First-principles data

- clean copper (111) versus OH-terminated amorphous InGaZnO₄ (6.9 OH/nm²), initial uptake of HfCl4 after the inhibitor (dimethylamino)trimethylsilane (100 Pa; a full layer wherever it stays), precursor at 10 Pa: transition-state theory on rev-vdW-DF2//r2SCAN+rVV10 (no better than guessing on published processes) (remark: this method missed its lab check on sticking probabilities; first steps on ideal surfaces, not a film's selectivity; one patch of a glass that a learned potential made; the limits are for a further step that takes 1 s or no time; the slab has a lower form; this approach missed its lab check on selectivity) lower bound on the base-10 logarithm of the uptake rate on Cu(111) relative to InGaZnO₄ at 150 °C 12.8, lower bound on the base-10 logarithm of the uptake rate on Cu(111) relative to InGaZnO₄ at 250 °C 8.4, lower bound on the base-10 logarithm of the uptake rate on Cu(111) relative to InGaZnO₄ at 350 °C 5.5, upper bound on log10 of the uptake-rate ratio, Cu(111) to InGaZnO₄, at 150 °C 26.4, upper bound on log10 of the uptake-rate ratio, Cu(111) to InGaZnO₄, at 250 °C 22.5, upper bound on log10 of the uptake-rate ratio, Cu(111) to InGaZnO₄, at 350 °C 19.7